Computed values

formula; space group; system; method; mean radial displacement of the defect's first coordination shell (positive outward) [Å]; maximum change in position of a host atom [Å]
YScRhPt; P4mm; neutral Pt vacancy, 32-atom cell; r2SCAN; -0.013; 0.030
MnNi5Sb; P4/mmm; neutral Sb monovacancy, cell size N_atoms = 28; r2SCAN; -0.030; 0.038
BaH4O2Br2; C2/c; neutral H monovacancy (site 2 of 2), cell size N_atoms = 36; HSE06; 0.733; 0.751
Ge11Si; R3; neutral Ge monovacancy (site 4 of 7), cell size N_atoms = 48; r2SCAN; -0.297; 0.424
Sc2PBi; R-3m; neutral P vacancy, 28-atom cell; r2SCAN; 0.132; 0.136
Sc2ZrS3; P63/mmc; neutral S monovacancy (next to 6 Sc), cell size N_atoms = 36; r2SCAN; 0.038; 0.052
CaPt3P; I4mm; neutral P vacancy, 25-atom cell; r2SCAN; -0.078; 0.085
ordered HfS0.5Se1.25Te0.25; Pm; neutral Te monovacancy, cell size N_atoms = 48; r2SCAN+D3(BJ); 0.312; 0.321
CaBe2Ge2-type YIr2Si2; -; neutral Si monovacancy (5-fold site), cell size N_atoms = 30; PBEsol; -0.231; 0.588
CaLa2Se4; P2/m; neutral Ca-on-La antisite defect (site 1 of 2), cell size N_atoms = 28; r2SCAN; -0.043; 0.049
FeCo7; Fm-3m; neutral Fe monovacancy, cell size N_atoms = 32; r2SCAN; -0.054; 0.054
Cu7Zn; Fm-3m; neutral Cu monovacancy (next to 12 Cu), cell size N_atoms = 32; r2SCAN; -0.026; 0.026